Formula	Case	Method	Remark	Minimum energy thermochemically required for the reaction at 0 K [eV]
the gas-phase dissociative ionization e⁻ + PdCp → Pd + Cp⁺ + 2 e⁻	-	r2SCAN-D4//ωB97X-D3(BJ)	not checked against measurements; a structure keeps a stray imaginary mode	10.32
the gas-phase dissociative electron attachment e⁻ + AlCl3(thf) → AlCl3⁻ + THF	thf: tetrahydrofuran	ωB97M-V//ωB97X-D3(BJ)	not checked against measurements	0.37
gas-phase ion-pair dissociation e⁻ + NiI₂ → NiI⁺ + I⁻ + e⁻	-	CCSD(T)//ωB97X-D3(BJ)	not checked against measurements; a ground state's spin is unsure	8.10
electron ionization of gaseous SnF₃(NH₂) with neutral loss of SnF₃ to leave NH₂⁺ and 2 free electrons	-	B2GP-PLYP-D3(BJ)//ωB97X-D3(BJ)	not checked against measurements	14.17
gas-phase ion-pair formation e⁻ + AlMe(nBu) → Al(nBu)⁺ + CH3⁻ + e⁻	-	CCSD(T)//ωB97X-D3(BJ)	not checked against measurements	9.12
electron-impact ion-pair formation from gas-phase HOCH₂CH₂OH yielding rearranged CH₂CH₂OH⁺ and the OH⁻ anion	parent molecule: ethylene glycol	CCSD(T)//ωB97X-D3(BJ)	not checked against measurements	8.68
gas-phase DEA reaction SbH₂Cl + e⁻ → SbH₂⁻ + Cl	-	CCSD(T)//ωB97X-D3(BJ)	not checked against measurements	1.84
gas-phase DEA reaction WF₅(SH) + e⁻ → WF₄(SH)⁻ + F	-	PBE0-D3(BJ)//ωB97X-D3(BJ)	not checked against measurements; a ground state's spin is unsure	2.21
the gas-phase dissociative ionization e⁻ + BCl2Br → BCl2⁺ + Br + 2 e⁻	-	PBE0-D3(BJ)//ωB97X-D3(BJ)	not checked against measurements	11.67
dissociative electron attachment to gas-phase PbF₂ yielding F⁻ and PbF	-	ωB97M-V//ωB97X-D3(BJ)	not checked against measurements	1.08
gas-phase dissociative ionization e⁻ + ZrCl(OMe)2 → Zr(OMe)2 + Cl⁺ + 2 e⁻	-	ωB97M-V//ωB97X-D3(BJ)	not checked against measurements; a ground state's spin is unsure; spin-contaminated	18.42
gas-phase ion-pair formation e⁻ + HfCl3(OSiMe3) → HfCl2(OSiMe3)⁺ (rearranged) + Cl⁻ + e⁻	-	B2GP-PLYP-D3(BJ)//ωB97X-D3(BJ)	not checked against measurements	8.28
the gas-phase dissociative ionization e⁻ + ZnEt2(thf) → ZnEt(thf) + C2H5⁺ + 2 e⁻	thf: tetrahydrofuran	B2GP-PLYP-D3(BJ)//ωB97X-D3(BJ)	not checked against measurements	10.95
gas-phase ion-pair dissociation e⁻ + TeHI → TeH⁺ + I⁻ + e⁻	-	r2SCAN-D4//ωB97X-D3(BJ)	not checked against measurements	7.63
gas-phase dissociative ionization e⁻ + SnH2(NMe2) → SnH2 + NMe2⁺ + 2 e⁻	-	ωB97M-V//ωB97X-D3(BJ)	not checked against measurements; a ground state's spin is unsure; the ion is taken intact, though it has a lower isomer	10.37
gas-phase ion-pair formation e⁻ + GaCl2(StBu) → GaCl(StBu)⁺ + Cl⁻ + e⁻	-	r2SCAN-D4//ωB97X-D3(BJ)	not checked against measurements	7.66
dissociative electron attachment to gas-phase WFCl₂ yielding Cl⁻ and WFCl	-	CCSD(T)//ωB97X-D3(BJ)	not checked against measurements; includes a large, rough spin-orbit shift; a ground state's spin is unsure	0.62
the gas-phase dissociative ionization e⁻ + AlH2(CF3) → AlH(CF3)⁺ (rearranged) + H + 2 e⁻	-	CCSD(T)//ωB97X-D3(BJ)	not checked against measurements	9.65
electron ionization of gaseous Si₂HCl₅ with neutral loss of SiCl₃ to leave SiHCl₂⁺ and 2 free electrons	parent molecule: pentachlorodisilane	PBE0-D3(BJ)//ωB97X-D3(BJ)	not checked against measurements	11.05
the gas-phase dissociative electron attachment e⁻ + RuH3 → RuH2⁻ + H	-	r2SCAN-D4//ωB97X-D3(BJ)	not checked against measurements	1.77
gas-phase dissociative electron attachment e⁻ + ZrCl3(NHtBu) → ZrCl2(NHtBu)⁻ + Cl	-	r2SCAN-D4//ωB97X-D3(BJ)	not checked against measurements	4.38
the gas-phase dissociative ionization e⁻ + FeBr2(CO)2 → FeBr(CO)2 + Br⁺ + 2 e⁻	-	PBE0-D3(BJ)//ωB97X-D3(BJ)	not checked against measurements; a ground state's spin is unsure	14.46
the gas-phase ion-pair formation e⁻ + GaH3(SMe2) → GaH2(SMe2)⁺ + H⁻ + e⁻	-	r2SCAN-D4//ωB97X-D3(BJ)	not checked against measurements	8.34
the gas-phase dissociative ionization e⁻ + ZrMeCl3 → ZrCl3⁺ + CH3 + 2 e⁻	-	ωB97M-V//ωB97X-D3(BJ)	not checked against measurements	10.89
the gas-phase ion-pair formation e⁻ + V(SiH3)3 → V(SiH3)2⁺ (rearranged) + SiH3⁻ + e⁻	-	B2GP-PLYP-D3(BJ)//ωB97X-D3(BJ)	not checked against measurements; spin-contaminated	6.05
gas-phase dissociative ionization e⁻ + TaCl4(NEt2) → TaCl4⁺ + NEt2 + 2 e⁻	-	r2SCAN-D4//ωB97X-D3(BJ)	not checked against measurements	10.20
gas-phase ion-pair formation e⁻ + AlMe2Br → AlMeBr⁺ + CH3⁻ + e⁻	-	r2SCAN-D4//ωB97X-D3(BJ)	not checked against measurements	10.32
gas-phase EI fragmentation HfCl₃(OAc) + e⁻ → [HfCl₂(OAc)]⁺ + Cl + 2e⁻	-	PBE0-D3(BJ)//ωB97X-D3(BJ)	not checked against measurements	11.45
dissociative electron attachment to gas-phase AuCl(CO) yielding Cl⁻ and Au(CO)	-	B2GP-PLYP-D3(BJ)//ωB97X-D3(BJ)	not checked against measurements	1.12
gas-phase dissociative ionization e⁻ + TiMeF → TiMe + F⁺ + 2 e⁻	-	ωB97M-V//ωB97X-D3(BJ)	not checked against measurements	23.82
gas-phase DEA reaction BF(OH)₂ + e⁻ → B(OH)₂⁻ + F	-	r2SCAN-D4//ωB97X-D3(BJ)	not checked against measurements	6.77
gas-phase DEA reaction SiHBr₂I + e⁻ → SiHBrI⁻ + Br	-	PBE0-D3(BJ)//ωB97X-D3(BJ)	not checked against measurements	1.18